NbPdSi (Pnma), Co_Pd, substitution level 1/8 by DFT-HSE06 => density of states within about 0.4 eV of the Fermi level 0.396 states/eV per atom
Ca5Ag (C2/m) by HSE12s => density of states within about 0.4 eV of the Fermi level 0.856 states/eV per atom